DFT results

[HSE06 on r2SCAN geometries] InGaZnO4 (amorphous, low density, 4.75 g/cm³), O atom (bonded to 2 In and 2 Zn at 1.99 to 2.32 Å), melt-quench model no. 8, without defects (remark: such values missed their lab check; a learned potential made the glass): ¹⁷O C_Q = 3.52 MHz